cubic La$_2$CrGa$_6$ in Fm$\bar{3}$m, no. 225 was studied in PBEsol (remark: not the ground state; doubtful), where its density of states within about 0.2 eV of the Fermi level equals 0.524 states/eV per atom.
tetragonal MoAl$_4$ in I4/m, no. 87 was studied in HISS, where its density of states within about 0.2 eV of the Fermi level equals 0.398 states/eV per atom.
the (110) tetragonal IrCo$_4$Al$_5$ surface in P4/mmm, no. 123 (film thickness 8.1 Å) was studied in PBEsol (remark: doubtful), where its density of states within about 0.2 eV of the Fermi level equals 0.695 states/eV per atom.
The (110) surface of Sr2MgAg in P4/mmm (11.1 Å film) was studied in HSE03+SOC (remark: doubtful), where its density of states within about 0.2 eV of the Fermi level equals 0.700 states/eV per atom.
Within HSE06, the (11$\bar{2}$0) tr6-calcium disilicide surface (film thickness 7.7 Å) is found to have a density of states within about 0.2 eV of the Fermi level of 0.168 states/eV per atom.
the (100) tetragonal Hf$_3$In$_4$ surface in P4/mbm, no. 127 (film thickness 15.2 Å) was studied in r2SCAN, where its density of states within about 0.2 eV of the Fermi level equals 0.907 states/eV per atom.
the (100) tetragonal HfMn$_4$As$_2$ surface in P4$_2$/mnm, no. 136 (film thickness 10.4 Å) was studied in rev-vdW-DF2 (remark: doubtful), where its density of states within about 0.2 eV of the Fermi level equals 0.857 states/eV per atom, its spin polarisation near the Fermi level equals -10.83 % and its largest spin moment on one atom equals 3.334 μB.
Within HISS, the (100) tetragonal NbNi$_2$Al$_5$ surface in I4/mmm, no. 139 (film thickness 7.9 Å) is found to have a density of states within about 0.2 eV of the Fermi level of 0.259 states/eV per atom.
Within r2SCAN+D3(BJ), the (100) tetragonal Y$_4$SiAs$_2$Se surface in I$\bar{4}$m2, no. 119 (film thickness 5.7 Å) is found to have a density of states within about 0.2 eV of the Fermi level of 0.070 states/eV per atom.
Within WC, the (100) tetragonal Ta$_2$NbSi$_2$ surface in P4/mbm, no. 127 (film thickness 13.4 Å) is found to have a density of states within about 0.2 eV of the Fermi level of 0.600 states/eV per atom.
the (110) monoclinic Mn$_3$Co$_2$ surface in C2/m, no. 12 (film thickness 8.8 Å) was studied in SG4 (remark: doubtful), where its density of states within about 0.2 eV of the Fermi level equals 1.677 states/eV per atom.
Pt4PdZn5 in P4/mmm was studied in HSE06, where its density of states within about 0.2 eV of the Fermi level equals 0.182 states/eV per atom.
Within r2SCAN, the (110) tetragonal Ta$_8$Co surface in I4/mmm, no. 139 (film thickness 20.3 Å) is found to have a density of states within about 0.2 eV of the Fermi level of 0.908 states/eV per atom.
A (10-10) film of La$_2$Ir (ca. 11 Å thick, outermost lanthanum exchanged for lutetium) was studied in LDA, where its density of states within about 0.2 eV of the Fermi level equals 0.728 states/eV per atom.
The (100) surface of YFe2GeP in I4mm (7.7 Å film) was studied in PBEsol, where its density of states within about 0.2 eV of the Fermi level equals 0.860 states/eV per atom, its spin polarisation near the Fermi level equals -33.41 % and its largest spin moment on one atom equals 1.637 μB.
The (100) surface of V4Pd in Fmmm (9.2 Å film) was studied in PBEsol, where its density of states within about 0.2 eV of the Fermi level equals 1.290 states/eV per atom.
Within MVS, the (100) MoSi2-type Au$_2$Al surface (film thickness 8.3 Å) is found to have a density of states within about 0.2 eV of the Fermi level of 0.287 states/eV per atom.
The (100) surface of SrCo2Sb2 in I4/mmm (8.6 Å film) was studied in HSE06, where its density of states within about 0.2 eV of the Fermi level equals 0.158 states/eV per atom, its spin polarisation near the Fermi level equals 78.43 % and its largest spin moment on one atom equals 1.805 μB.
A sheet of monoclinic ordered NiSe$_{1.5}$S$_{0.5}$ in C2/m, no. 12 (2 monolayers) was studied in r2SCAN+D3(BJ), where its density of states within about 0.2 eV of the Fermi level equals 0.465 states/eV per atom.
The (100) surface of Cu3InSe4 in I-42m (11.2 Å film) was studied in HISS, where its density of states within about 0.2 eV of the Fermi level equals 0.374 states/eV per atom.
Within HSE06, the (10$\bar{1}$0) hexagonal Sc$_3$FeGa$_3$Sn$_2$ surface in P$\bar{6}$2m, no. 189 (film thickness 12.0 Å) is found to have a density of states within about 0.2 eV of the Fermi level of 0.362 states/eV per atom.
the (001) monoclinic Rb$_2$TcBr$_2$I$_4$ surface in C2/m, no. 12 (film thickness 12.6 Å) was studied in r2SCAN+D3(BJ), where its density of states within about 0.2 eV of the Fermi level equals 1.301 states/eV per atom.
Within r2SCAN, the (001) tetragonal YAu$_2$ surface in I4/mmm, no. 139 (film thickness 8.9 Å) is found to have a density of states within about 0.2 eV of the Fermi level of 0.765 states/eV per atom.
Within HSE06, the (11$\bar{2}$0) rhombohedral IrRh$_2$Pt surface in R$\bar{3}$m, no. 166 (film thickness 4.1 Å) is found to have a density of states within about 0.2 eV of the Fermi level of 1.213 states/eV per atom.
Within PBEsol, the (10-10) surface of Ca4RhAu3 in R-3m (7.2 Å film) (remark: doubtful) is found to have a density of states within about 0.2 eV of the Fermi level of 0.346 states/eV per atom.
the (110) tetragonal Hf$_2$CN surface in P4/nmm, no. 129 (film thickness 6.8 Å) was studied in AM05, where its density of states within about 0.2 eV of the Fermi level equals 0.212 states/eV per atom.
the (100) tetragonal TiIn$_3$ surface in I4/mmm, no. 139 (film thickness 6.2 Å) was studied in PBEsol (remark: doubtful), where its density of states within about 0.2 eV of the Fermi level equals 1.068 states/eV per atom.
Within LDA, tetragonal AgZn$_4$ in I4/m, no. 87 is found to have a density of states within about 0.2 eV of the Fermi level of 0.291 states/eV per atom.
Within r2SCAN, the (001) tetragonal YCu$_4$As$_2$ surface in P4$_2$/mnm, no. 136 (film thickness 9.7 Å) is found to have a density of states within about 0.2 eV of the Fermi level of 0.337 states/eV per atom.
The (001) surface of AuAsTe in C2/m (11.8 Å film) was studied in HSE06 (remark: doubtful), where its density of states within about 0.2 eV of the Fermi level equals 0.251 states/eV per atom.
Within HSE06, the (110) tetragonal Ti$_4$Ga$_5$Sn surface in P4/m, no. 83 (film thickness 13.4 Å) is found to have a density of states within about 0.2 eV of the Fermi level of 0.476 states/eV per atom.
Within HSE06, the (11$\bar{2}$0) hexagonal InSn surface in P$\bar{6}$m2, no. 187 (film thickness 9.7 Å) (remark: doubtful) is found to have a density of states within about 0.2 eV of the Fermi level of 0.510 states/eV per atom.